Computed values

[HSE06 hybrid DFT] monoclinic ZrO2 (space group P21/c), Ta on Zr's site next to Y on Zr's site, charge +1, spin 1/2, about C1 symmetry, nucleus: O with 3 Zr at 2.06 to 2.16 Å, 2.69 Å from the atom with the most spin: ¹⁷O A-tensor eigenvalue of smallest magnitude = 1.68 MHz, ¹⁷O A-tensor eigenvalue of intermediate magnitude = 2.07 MHz, oxygen-17 hyperfine interaction tensor eigenvalue farthest from zero = -11.7 MHz, core correction A1c to the ¹⁷O Fermi-contact hyperfine coupling = 3.69 MHz
[HSE06 hybrid DFT] θ-alumina, vacancy-vacancy pair (VO–VO), charge +1, spin 1/2, on the O site with 3 Al at a mean 1.83 Å and the O site with 3 Al at a mean 1.79 Å, about C1 symmetry, nucleus: O with 4 Al at 1.84 to 1.99 Å, 4.19 Å from the atom with the most spin (remark: this charge is never the stable one): ¹⁷O A-tensor eigenvalue of smallest magnitude = -25.7 MHz, ¹⁷O A-tensor eigenvalue of intermediate magnitude = -25.8 MHz, oxygen-17 hyperfine interaction tensor eigenvalue farthest from zero = -36.5 MHz, core correction A1c to the ¹⁷O Fermi-contact hyperfine coupling = 2.31 MHz